Computed values

crystal; space group; theory; magnetic moment [μB per atom]
Y3AmS6; P21/m; r²SCAN; 0.60
monoclinic Mn2Se3; C2/m; r²SCAN; 1.60
rhombohedral Mn6Ru6Ga3Ge; R-3m; r²SCAN; 0.00
monoclinic Cs2NaTiF6; C2/m; r2SCAN+U; 0.10
tetragonal Co4PtAl5; P4/mmm; r²SCAN; 0.00
tetragonal Pd14GaAl; P4/mmm; r²SCAN; 0.00
tetragonal Li3NpO4; I4/mmm; r2SCAN+U; 0.00
tetragonal Ce4ThO9; I-4; r2SCAN+U; 0.14
C6H6Br2Cl2CuN4; C2/c; r2SCAN+rVV10; 0.00
Ba3Cr2NbO9; P-3m1; r2SCAN+U; 0.00
orthorhombic Rb2MnZrSe4; Fddd; r2SCAN+rVV10; 0.00
tetragonal SrCo2As2; I4/mmm; r²SCAN; 0.00
tetragonal MnCo2PtN; P4/mmm; r²SCAN; 1.47
tetragonal Hf2FeNi; P4/mmm; r²SCAN; 0.24
monoclinic K3Bi2PuSe6; C2/m; r2SCAN+rVV10; 0.42
tetragonal La2CoPd3As4; P-4m2; r²SCAN; 0.00